Relaxed structures from a DFT study of the gas-phase protolysis GeCl(NH2)3 + NH3 → Ge(NH2)4 + HCl

They can include metastable forms and fragments. Learned potentials proposed many of the starting structures.

An intermediate (1 Cl, 1 Ge, 9 H and 4 N atoms, singlet), relaxed in ωB97X-D3(BJ):
15
pbc="F F F"
N -1.189 -0.732 1.593
H -1.873 -1.442 1.383
H -1.512 -0.071 2.28
Ge -0.004 -0.217 0.332
N 1.074 1.012 1.1
H 1.46 0.735 1.994
H 1.81 1.297 0.458
N 0.365 -1.677 -0.666
H 1.079 -1.466 -1.359
H 0.61 -2.501 -0.133
Cl 1.847 0.872 -2.067
N -0.861 0.905 -1.034
H -0.001 1.089 -1.656
H -1.58 0.417 -1.56
H -1.224 1.78 -0.666
